First-principles data

Formula & Space group & System & Functional & Remark & Substitution energy E$_{sub}$ [eV] \\
\hline
rock-salt GaTe & - & platinum replacing gallium, sublattice concentration 1/27 & MACE-MPA-0 (machine-learned potential) & - & -0.10 \\
tetragonal YAl$_6$ & P4/nbm & lanthanum replacing yttrium, sublattice concentration 1/4 & PBEsol & - & -0.13 \\
Nb2MoSe2Te4 & P3m1 & Cl substituting for Se (site 1 of 2), 1 in 8 & r2SCAN+rVV10 & doubtful: the cells may differ in a second way, such as a distortion that only some of them made, so their differences needn't come from the stated change & 0.34 \\
Ca5Pb3 & P63/mcm & Ga substituting for Pb, 1 in 12 & BEEF-vdW & doubtful: it includes the strain energy of another functional's geometry & 0.41 \\
orthorhombic Pb$_2$Sn$_2$Se$_3$Te & Pmmm & gallium replacing tin, sublattice concentration 1/8 & PBEsol & doubtful & 0.44 \\
tetragonal Cs$_3$PtO$_4$ & I4/mmm & nitrogen replacing oxygen, sublattice concentration 1/16 & BEEF-vdW & doubtful: it includes the strain energy of another functional's geometry & 3.32 \\
tetragonal Mo$_5$Ag$_2$ & I4/mmm & indium replacing silver, sublattice concentration 1/10 & PBEsol & - & -0.72 \\
trigonal TaTi$_5$C$_4$Si$_2$ & P$\bar{3}$m1 & vanadium replacing titanium (site 1 of 3), sublattice concentration 1/20 & SevenNet-0 (machine-learned potential) & - & 0.44 \\
monoclinic Mo$_5$Si$_3$ & C2/c & iron replacing silicon (next to 8 Mo and 2 Si), sublattice concentration 1/12 & r2SCAN & - & 1.59 \\
Cu2ZnSnS4 & I-42m & Bi substituting for Cu, 1 in 10 & r2SCAN & - & 3.16 \\
Ge3Si5 & P2/m & Sb substituting for Si (site 3 of 5), 1 in 20 & PBEsol & - & 0.82 \\
BaZrO3 & I4/mcm & Cr substituting for Zr, 1 in 8 & PBEsol & - & 5.26 \\
rhombohedral InGaZnO$_4$ & R3m & iron replacing gallium, sublattice concentration 1/7 & AM05 & doubtful: it includes the strain energy of another functional's geometry & 2.08 \\
tetragonal Ru$_2$Al$_3$ & I4/mmm & cadmium replacing ruthenium, sublattice concentration 1/10 & HSE06 & - & 2.79 \\
rhombohedral Hf$_3$NbMo$_2$N$_6$ & R3 & tungsten replacing hafnium (site 3 of 3), sublattice concentration 1/12 & PBEsol & doubtful & 2.20 \\
trigonal La$_9$In$_3$N$_2$ & P$\bar{3}$m1 & carbon replacing nitrogen, sublattice concentration 1/4 & r2SCAN & - & 2.30 \\
monoclinic BaSiP$_2$O$_8$ & C2/m & arsenic replacing phosphorus, sublattice concentration 1/8 & PBEsol & doubtful: the cell isn't fully relaxed & 4.14 \\
tetragonal FePt$_2$Ni & P4/mmm & germanium replacing nickel, sublattice concentration 1/8 & PBEsol & - & -0.22 \\
Ta2Se & P4/nmm & Mg substituting for Ta (13-fold site), 1 in 16 & rVV10 & - & -0.24 \\
orthorhombic Sr$_2$CuO$_3$ & Immm & palladium replacing copper, sublattice concentration 1/5 & BEEF-vdW & doubtful: it includes the strain energy of another functional's geometry & 0.08 \\
orthorhombic Li$_4$CuNBr$_2$ & Immm & sulfur replacing bromine, sublattice concentration 1/10 & HSE06 & doubtful: it includes the strain energy of another functional's geometry & 1.16 \\
triclinic Rb$_2$Cu$_2$ZrS$_4$ & P$\bar{1}$ & barium replacing rubidium, sublattice concentration 1/6 & vdW-DF3-opt2 & - & -1.07 \\
karrooite (MgTi$_2$O$_5$) & - & silver replacing magnesium, sublattice concentration 1/6 & r2SCAN & - & 7.09 \\
CdHgTe2 & P3m1 & S substituting for Te (site 4 of 6), 1 in 24 & PBEsol & - & 0.09 \\